Simulation summary

When the reaction O-H* + MoOCl4 → O-MoCl4(OH)* (addition across a double bond) on hydroxylated (101) surface of α-cristobalite SiO2, 4.9 OH nm⁻², all single silanols (surface cell area 1.63 nm²) is calculated with transition-state theory on HSE06-D3(BJ)//r2SCAN+rVV10 (remark: not checked against measurements; a higher saddle may lie on the way), the log10(rate/s⁻¹) per free site from the gas at 1 Torr, 100 °C is -2.7, the log10(rate/s⁻¹) per free site from the gas at 1 Torr, 200 °C is -2.1, the log10(rate/s⁻¹) per free site from the gas at 1 Torr, 300 °C is -1.7, the log10(rate/s⁻¹) per free site from the gas at 1 Torr, 400 °C is -1.4, the log10 of the rate constant in s⁻¹ from the adsorbed state at 100 °C is -2.7 and the log10 of the rate constant in s⁻¹ from the adsorbed state at 200 °C is 0.5.

When the reaction AsH3(g) + H* → AsH2* + H2(g) (exchange with a surface group; the two bonds swap partners) at a surface Si atom on (111)-oriented Si surface capped with H atoms (1.15 nm² surface cell) is calculated with transition-state theory on HSE06-D3(BJ)//r2SCAN+rVV10 with a CCSD(T) cluster correction (remark: not checked against measurements), the log10(r/s⁻¹) per free site from the gas at 1 Torr and 400 °C is -12.6, the log10(r/s⁻¹) per free site from the gas at 1 Torr and 600 °C is -8.9, the log10(r/s⁻¹) per free site from the gas at 1 Torr and 800 °C is -6.6 and the log10(r/s⁻¹) per free site from the gas at 1 Torr and 1000 °C is -4.9.

We ran transition-state theory on HSE06-D3(BJ)//r2SCAN+rVV10 on the reaction N-Hf(NH2)2(NMe2)* + NH3 → N-Hf(NH2)3* + HNMe2 (co-reactant's ligand exchange; following N-H* + Hf(NMe2)4 → N-Hf(NMe2)3* + HNMe2 and then N-Hf(NMe2)3* + NH3 → N-Hf(NH2)(NMe2)2* + HNMe2 and then N-Hf(NH2)(NMe2)2* + NH3 → N-Hf(NH2)2(NMe2)* + HNMe2; the grafted Hf is bonded to one N, one NH and one NH2 of the surface) on β-Si3N4(0001) terminated with 6.0 NH2 and 6.0 NH groups per nm² (surface cell area 1.50 nm²) (remark: r2SCAN+rVV10 missed its lab check on barriers; the products lie above the transition state) and found that its log10(rate/s⁻¹) per free site from the gas at 1 Torr, 100 °C is 0.7, its log10(rate/s⁻¹) per free site from the gas at 1 Torr, 200 °C is 1.0, its log10(rate/s⁻¹) per free site from the gas at 1 Torr, 300 °C is 1.2, its log10(rate/s⁻¹) per free site from the gas at 1 Torr, 400 °C is 1.3, its log10 of the rate constant in s⁻¹ from the adsorbed state at 100 °C is 2.9 and its log10 of the rate constant in s⁻¹ from the adsorbed state at 200 °C is 5.1.

When the reaction GeH4(g) → GeH3* + H* (dissociative adsorption) at the two atoms of one dimer (bare Si and bare Si) on clean Si(001)-2×1 having a lone carbon atom in the subsurface position just under the site (surface cell area 2.36 nm²) is calculated with transition-state theory on RPBE//r2SCAN+rVV10 (remark: r2SCAN+rVV10 missed its lab check on barriers; a barrierless path may exist), the log10(rate/s⁻¹) per free site from the gas at 1 Torr, 400 °C is 0.3, the log10(rate/s⁻¹) per free site from the gas at 1 Torr, 600 °C is 1.0, the log10(rate/s⁻¹) per free site from the gas at 1 Torr, 800 °C is 1.5 and the log10(rate/s⁻¹) per free site from the gas at 1 Torr, 1000 °C is 1.8.

When the reaction NH3(g) + CH3* → NH2* + CH4(g) (exchange with a surface group; the molecule's H atom bonds to the surface group's C atom, and the rest of the molecule stays on the surface) at a surface In atom next to Ga on (0001) surface of GaN, hydrogen-terminated away from the reaction site (fractional H surface coverage 0.75, Ga-H at a neighbouring site, slab supercell with 1.05 nm² surface area per side) is calculated with transition-state theory on rev-vdW-DF2//r2SCAN+rVV10 (remark: not checked against measurements), the log10(rate/s⁻¹) per free site from the gas at 1 Torr, 700 °C is 3.0, the log10(rate/s⁻¹) per free site from the gas at 1 Torr, 900 °C is 2.9, the log10(rate/s⁻¹) per free site from the gas at 1 Torr, 1100 °C is 2.8, the log10 of the rate constant in s⁻¹ from the adsorbed state at 700 °C is 6.2, the log10 of the rate constant in s⁻¹ from the adsorbed state at 900 °C is 7.3 and the log10 of the rate constant in s⁻¹ from the adsorbed state at 1100 °C is 8.2.

When the etch step NF3(g) → 2 F (each on 2 Rh) + F (on 3 Rh) + N (on 3 Rh) (NF3 breaking its N-F bond) on clean Rh(111) surface (surface unit cell of 0.99 nm²) is calculated with transition-state theory on rev-vdW-DF2//r2SCAN+rVV10 (remark: not checked against measurements; its electronic state is in doubt; r2SCAN+rVV10's magnetism here may be an artefact), the log10(rate/s⁻¹) per free site, from the gas at 1 Torr and 600 °C is 4.2.

We ran transition-state theory on rev-vdW-DF2//r2SCAN+rVV10 on the etch step *Ti + *OH + HF(g) → *Ti-F + H2O(g) (HF turning OH into H2O) on TiN(111), with a full layer of O in the places of the next N, and H on one O in three (surface unit cell of 0.93 nm²) (remark: not checked against measurements) and found that its log10(rate/s⁻¹) per free site, from the gas at 1 Torr and 25 °C is -19.9, its log10(rate/s⁻¹) per free site, from the gas at 1 Torr and 250 °C is -10.1, its log10(rate/s⁻¹) per free site, from the gas at 1 Torr and 600 °C is -4.9, its log10 of the rate constant (s⁻¹) from the adsorbed state at 25 °C is -19.8, its log10 of the rate constant (s⁻¹) from the adsorbed state at 250 °C is -5.8 and its log10 of the rate constant (s⁻¹) from the adsorbed state at 600 °C is 1.6.

When the reaction AsH3(g) + H* → AsH2* + H2(g) (exchange with a surface group; the two bonds swap partners) at a surface Ge atom on Ge(110) surface with H termination (surface cell area 1.36 nm²) is calculated with transition-state theory on RPBE//r2SCAN+rVV10 (remark: not checked against measurements), the log10(rate/s⁻¹) per free site from the gas at 1 Torr, 300 °C is -14.3, the log10(rate/s⁻¹) per free site from the gas at 1 Torr, 400 °C is -11.7 and the log10(rate/s⁻¹) per free site from the gas at 1 Torr, 500 °C is -9.7.

We ran transition-state theory on r2SCAN+rVV10 on the reaction Si2H6(g) → SiH3* + SiH3* (dissociative adsorption) at the two atoms of one dimer (bare Si and bare Si) on hydrogen-covered Si(001)-(2×1) surface, apart from the reaction site, with one germanium atom directly underneath that site (surface cell area 2.36 nm²) (remark: this method missed its lab check on barriers) and found that its log10(rate/s⁻¹) per free site from the gas at 1 Torr, 400 °C is 0.9, its log10(rate/s⁻¹) per free site from the gas at 1 Torr, 600 °C is 1.1, its log10(rate/s⁻¹) per free site from the gas at 1 Torr, 800 °C is 1.3, its log10(rate/s⁻¹) per free site from the gas at 1 Torr, 1000 °C is 1.4, its log10 of the rate constant in s⁻¹ from the adsorbed state at 400 °C is 8.7 and its log10 of the rate constant in s⁻¹ from the adsorbed state at 600 °C is 9.6.

When the etch step CH3F(g) → CH3 (on 1 O) + F (on 2 Zn) (CH3F breaking its C-F bond) on pristine wurtzite ZnO(10-10) (1.34 nm² supercell) is calculated with transition-state theory on HSE06-D3(BJ)//r2SCAN+rVV10 (remark: not checked against measurements), the log10(r/s⁻¹) for barrier crossing per vacant site from the gas at 1 Torr and 25 °C is -23.2, the log10(r/s⁻¹) for barrier crossing per vacant site from the gas at 1 Torr and 250 °C is -12.1, the log10(r/s⁻¹) for barrier crossing per vacant site from the gas at 1 Torr and 600 °C is -5.9, the log10 of the rate constant in s⁻¹ for reaction from the adsorbed state at 25 °C is -21.5, the log10 of the rate constant in s⁻¹ for reaction from the adsorbed state at 250 °C is -7.1 and the log10 of the rate constant in s⁻¹ for reaction from the adsorbed state at 600 °C is 0.6.

We ran transition-state theory on r2SCAN+rVV10 on the etch step NF3(g) → F (on 3 Cu) + NF2 (on 1 Cu) (NF3 breaking its N-F bond) on clean Cu(111) surface (surface unit cell of 0.88 nm²) (remark: not checked against measurements; a structure isn't fully relaxed) and found that its log10(rate/s⁻¹) per free site, from the gas at 1 Torr and 25 °C is 1.1, its log10(rate/s⁻¹) per free site, from the gas at 1 Torr and 250 °C is 1.8, its log10(rate/s⁻¹) per free site, from the gas at 1 Torr and 600 °C is 2.4, its log10 of the rate constant (s⁻¹) from the adsorbed state at 25 °C is 8.2 and its log10 of the rate constant (s⁻¹) from the adsorbed state at 250 °C is 10.1.

When the reaction NH3(g) + C2H5* → NH2* + C2H6(g) (exchange with a surface group; the molecule's H atom bonds to the surface group's C atom, and the rest of the molecule stays on the surface) at a surface Ga atom on (0001) surface of GaN, hydrogen-terminated away from the reaction site (fractional H surface coverage 0.75, Ga-H at a neighbouring site, slab supercell with 1.05 nm² surface area per side) is calculated with transition-state theory on RPBE//r2SCAN+rVV10 (remark: not checked against measurements), the log10(rate/s⁻¹) per free site from the gas at 1 Torr, 700 °C is -1.4, the log10(rate/s⁻¹) per free site from the gas at 1 Torr, 900 °C is -0.7, the log10(rate/s⁻¹) per free site from the gas at 1 Torr, 1100 °C is -0.2, the log10 of the rate constant in s⁻¹ from the adsorbed state at 700 °C is 3.6, the log10 of the rate constant in s⁻¹ from the adsorbed state at 900 °C is 5.2 and the log10 of the rate constant in s⁻¹ from the adsorbed state at 1100 °C is 6.2.